With DFT (r2SCAN), we obtain for PtRhZr4 (Cmmm) a width of the energy range where the principal components of Re ε differ in sign of 0.00 eV and an average interband dielectric loss factor ε″ over the 800–2500 nm band of 37.
With DFT (r2SCAN), we obtain for SnGa5Mg5 (P-6m2) a width of the energy range where the principal components of Re ε differ in sign of 0.00 eV and an average interband dielectric loss factor ε″ over the 800–2500 nm band of 102.
Calculations on SnIn4Mg15 (P4/mmm) with DFT (r2SCAN) yield a width of the energy range where the principal components of Re ε differ in sign of 0.00 eV and an average interband dielectric loss factor ε″ over the 800–2500 nm band of 41.
Calculations on AlZnMg14 (P4/mmm) with DFT (r2SCAN) yield a width of the energy range where the principal components of Re ε differ in sign of 0.00 eV and an average interband dielectric loss factor ε″ over the 800–2500 nm band of 62.
With DFT (r2SCAN), we obtain for Sn2Ga2Au5 (C2/m) a width of the energy range where the principal components of Re ε differ in sign of 0.00 eV and an average interband dielectric loss factor ε″ over the 800–2500 nm band of 58.
With DFT (r2SCAN), we obtain for In4Rh4Y3 (Immm) a width of the energy range where the principal components of Re ε differ in sign of 0.00 eV and an average interband dielectric loss factor ε″ over the 800–2500 nm band of 48.
With DFT (r2SCAN), we obtain for Ca3Ge5 (P-62m) a width of the energy range where the principal components of Re ε differ in sign of 0.00 eV and an average interband dielectric loss factor ε″ over the 800–2500 nm band of 13.
Calculations on GeNbS3 (Pnma) with r2SCAN+rVV10 yield a width of the energy range where the principal components of Re ε differ in sign of 0.38 eV and an average interband dielectric loss factor ε″ over the 800–2500 nm band of 9.2.
Calculations on Ir2Mg5La (Immm) with DFT (r2SCAN) yield a width of the energy range where the principal components of Re ε differ in sign of 0.00 eV and an average interband dielectric loss factor ε″ over the 800–2500 nm band of 43.
With r2SCAN+rVV10, we obtain for ScY3Ba3Se8 (R-3m) a width of the energy range where the principal components of Re ε differ in sign of 0.00 eV and an average interband dielectric loss factor ε″ over the 800–2500 nm band of 2.0.
Calculations on Zn7AgLa2 (P-4m2) with DFT (r2SCAN) yield a width of the energy range where the principal components of Re ε differ in sign of 0.00 eV and an average interband dielectric loss factor ε″ over the 800–2500 nm band of 42.
Calculations on Ga4In2Zn3 (Fmmm) with DFT (r2SCAN) yield a width of the energy range where the principal components of Re ε differ in sign of 0.00 eV and an average interband dielectric loss factor ε″ over the 800–2500 nm band of 105.
Calculations on Sn8IrSr2 (P4/mmm) with DFT (r2SCAN) yield a width of the energy range where the principal components of Re ε differ in sign of 0.00 eV and an average interband dielectric loss factor ε″ over the 800–2500 nm band of 71.
With DFT (r2SCAN), we obtain for AlZn3Ni4 (P4/mmm) a width of the energy range where the principal components of Re ε differ in sign of 0.00 eV and an average interband dielectric loss factor ε″ over the 800–2500 nm band of 20.
Calculations on GaNiFe (P3m1) with DFT (r2SCAN) yield a width of the energy range where the principal components of Re ε differ in sign of 0.00 eV and an average interband dielectric loss factor ε″ over the 800–2500 nm band of 22.
With r2SCAN+U, we obtain for Pu2Br4F (R-3m) a width of the energy range where the principal components of Re ε differ in sign of 0.00 eV and an average interband dielectric loss factor ε″ over the 800–2500 nm band of 0.13.
With DFT (r2SCAN), we obtain for Ag2ZnIn (P4mm) a width of the energy range where the principal components of Re ε differ in sign of 0.00 eV and an average interband dielectric loss factor ε″ over the 800–2500 nm band of 32.
Calculations on Zn5Ni5Y2 (Pmmm) with DFT (r2SCAN) yield a width of the energy range where the principal components of Re ε differ in sign of 0.00 eV and an average interband dielectric loss factor ε″ over the 800–2500 nm band of 38.
Calculations on Ho2SbO2 (I4/mmm) with DFT (r2SCAN) yield a width of the energy range where the principal components of Re ε differ in sign of 1.98 eV and an average interband dielectric loss factor ε″ over the 800–2500 nm band of 0.32.
With DFT (r2SCAN), we obtain for AuHfSc (C2/m) a width of the energy range where the principal components of Re ε differ in sign of 0.00 eV and an average interband dielectric loss factor ε″ over the 800–2500 nm band of 37.
With DFT (r2SCAN), we obtain for Ce2CoRu (Pmmn) a width of the energy range where the principal components of Re ε differ in sign of 0.00 eV and an average interband dielectric loss factor ε″ over the 800–2500 nm band of 25.
With DFT (r2SCAN), we obtain for InBaLi (I4/mmm) a width of the energy range where the principal components of Re ε differ in sign of 0.00 eV and an average interband dielectric loss factor ε″ over the 800–2500 nm band of 19.
Calculations on Ga2Pt2PdLa (P-3m1) with DFT (r2SCAN) yield a width of the energy range where the principal components of Re ε differ in sign of 0.00 eV and an average interband dielectric loss factor ε″ over the 800–2500 nm band of 41.
With DFT (r2SCAN), we obtain for Ag2ScCa (P4/mmm) a width of the energy range where the principal components of Re ε differ in sign of 0.00 eV and an average interband dielectric loss factor ε″ over the 800–2500 nm band of 22.